Computed values

LaN2OTa (space group Pmc21) / DFT (r2SCAN) / cell volume per atom: 13.3 Å^3/atom
ordered Mg0.5Zn0.5InF3 (space group Fm-3m) / hybrid DFT (HSE06) / calculated Eg: 3.62 eV
TiOs2Si (space group Fm-3m) / PET-MAD-S 1.6 (machine-learned potential) / formation enthalpy: -0.74 eV/atom
AlO (space group Imm2) / hybrid DFT (HSE06) / calculated Eg: 3.10 eV
Mg3Cd3Zn2O8 (space group P4mm) / hybrid DFT (HSE06) / cell volume per atom: 11.0 Å^3/atom
ordered Mg0.5Zn0.5Se0.5S0.5 (space group I41md) / PET-MAD-S 1.6 (machine-learned potential) (remark: without LO-TO splitting) / highest-frequency Γ mode without LO–TO splitting: 289 cm^-1
Co2MnPt (space group P4/mmm) / DFT-PBEsol / N(E) within ~0.2 eV of EF: 1.576 states/eV per atom / average electron speed at the Fermi level: 2.526 10⁵ m/s / electron spin polarization in an energy window around EF: 57.55 % / isotropic shear modulus μ (Hill approximation): 141.0 GPa / VRH Young's modulus: 346.3 GPa / single-crystal elastic constant C11: 393.7 GPa
Fe2LaSi (space group C2/m) / hybrid DFT (HSE06) / calculated Eg: 0.00 eV
GeNiPd (space group P4/nmm), -1.5% (110) biaxial strain / HSE12s / calculated Eg: 0.00 eV
Hf2Na2O5 (space group C2/m), uniaxial strain ε = +0.75% along [100] / PET-OMat-S (machine-learned potential) / cell volume per atom: 17.1 Å^3/atom
F6MoV (space group R-3), uniaxial strain ε = +2.25% along [11-20] / DFT (r2SCAN) (remark: without LO-TO splitting) / highest-frequency Γ mode without LO–TO splitting: 530 cm^-1
CaCu (space group R-3m) / hybrid DFT (HSE06) (remark: doubtful: it includes the strain energy of another functional's geometry) / formation enthalpy: -0.09 eV/atom
SbTiY (space group P4/nmm) / hybrid DFT (HSE06) / N(E) within ~0.2 eV of EF: 0.618 states/eV per atom
ordered In0.25Ga0.5Al0.25P (space group P-42m) / DFT (r2SCAN) / ρ: 3.897 g/cm^3 / avg. NN distance rNN: 2.395 Å / cell parameter a: 5.562 Å / lattice parameter c: 5.581 Å / average P-site bond length (4 nearest neighbors): 2.413 Å
NbRuTi3 (space group R3m) / PET-OMat-S (machine-learned potential) / incompressibility: 142 GPa
CsRbAu2Cl2F4 (space group Cm) / DFT-PBEsol / transverse sound velocity vt of the polycrystalline aggregate: 0.835 km/s / Debye characteristic temperature from elastic data: 94.68 K
BaCa2I2Br4 (space group C2) / r²SCAN+D4 (remark: doubtful) / mh* (harmonic average over directions): 3.262 m_0
Ga2SiSnSr3 (space group Imm2), +0.75% shear deformation between [001] and [100] / DFT-PBEsol / N(E) within ~0.2 eV of EF: 0.310 states/eV per atom / E(ε) − E(0): 0.137 meV/atom / τ_shear: 0.211 GPa
AlN2SiZr4 (space group P-6m2) / DFT (r2SCAN) / ρab (phonon-limited, 300 K): 29.77 μΩ cm / c-axis electron-phonon resistivity at 300 K: 76.31 μΩ cm / electron-phonon coupling strength λ: 0.573 / electronic MFP λe (T = 300 K): 4.593 nm
Be2N3P (space group Cmc21), 5 GPa / DFT-PBEsol / ε(0): 8.7
BrCaNSr (space group R3m) / DFT (r2SCAN) / formation enthalpy: -1.63 eV/atom
ordered Sn0.25Si0.75 (space group P-4m2), 0.5 GPa / HSE12 / cell volume per atom: 23.0 Å^3/atom
Pb2Sn2ZnTe5 (space group P3m1) / DFT (LDA) (remark: doubtful) / me*: 0.15 m_0
CuGeTa (space group I4/mmm) / DFT-PBEsol (remark: without LO-TO splitting) / highest-frequency Γ mode without LO–TO splitting: 272 cm^-1